Calculated properties

When Rh(CH2CHCHCH)Cp adsorbed on Rh(100) is calculated with optB88-vdW//rev-vdW-DF2 (remark: the same calculation in rev-vdW-DF2 missed its lab check; an adsorbate's ring lies on the surface, and has nearly left its metal), the formation energy, ΔE<sub>form</sub>, using solid Rh, CH<sub>4</sub> gas and H<sub>2</sub> gas as references is 7.24 eV.